First-principles data

KBaMg3As3 (P4/nmm) | r2SCAN+rVV10 | modulus of elasticity in shear 21 GPa | Young's modulus 54 GPa